Simulation summary

tetragonal Br2Ca3ClP (#123) was studied in r²SCAN, where its ΔEf equals -2.17 eV atom⁻¹.
Within r²SCAN, a hexagonal GaHfNi(10-10) slab (#189) (5.9-Å-thick slab) is found to have a density of states within about 0.2 eV of the Fermi energy of 0.912 states/eV per atom.
a trigonal ordered In0.75Al0.25Sb(11-20) slab (#156) (6.8-Å-thick slab) was studied in GGA-PBEsol, where its electron affinity (EA) equals 4.38 eV.
a tetragonal elemental rubidium(001) slab (#139) (10.7-Å-thick slab) was studied in HISS (remark: doubtful: it includes the strain energy of another functional's geometry), where its surface energy equals 0.09 J m⁻².
Within GGA-PBEsol, Mo2Cr3C2 (C2/m) is found to have a Debye temperature ΘD from the average sound velocity of 659.5 K.
Within GGA-PBEsol, a tetragonal CuNi(001) slab (#141) (12.2-Å-thick slab) is found to have a theoretical E_gap of 0.00 eV.
The neutral platinum vacancy (site 3 of 5) in tetragonal Mn3Pt12Sn (#123) (32-atom supercell) was studied in r²SCAN, where its density of states within about 0.4 eV of the Fermi energy equals 0.656 states/eV per atom, its spin polarisation of the electronic states near the Fermi level equals 16.91 %, its net spin magnetic moment per cell equals 27.19 Bohr magnetons and its maximum local spin moment equals 4.057 Bohr magnetons.
The neutral germanium vacancy (next to 6 Hf and 3 Mo) in trigonal GeHfMo (#157) (supercell size: 27 atoms, reference: pure elements) was studied in GGA-PBEsol, where its formation energy E_f equals 3.49 eV.